Q: What does MPB, on r2SCAN with the gap of HSE06 give for kappa-gallium oxide?
A: The minimum pitch between two waveguides at 450 nm is 925 nm.

Q: What does Boltzmann equation in r2SCAN give for Hf₃SnO₈ (P2)?
A: The ratio of coherence conductivity κc to total lattice thermal conductivity κL at room temperature (BTE with the r2SCAN functional) is 3.00 %, the lattice thermal conductivity anisotropy κ_max/κ_min at room temperature (r2SCAN) is 1.55, the lowest directional κL at room temperature (r2SCAN) is 8.48 W/(m·K), the r2SCAN average phonon linewidth-to-frequency ratio at room temperature is 1.3 % and the κl,avg (300 K, phonon BTE, r2SCAN) is 11.41 W/(m·K).